Computed values

Compound, Symmetry, Case, Functional, Calculated energy gap [eV]
ZrSeTe, C2/m, "isolated sheet, 1-layer-thick film", HSE06+D3(BJ), 0.41
HgZnTe2, Pna21, "(100) surface, 11.5 Å film", r²SCAN, 1.26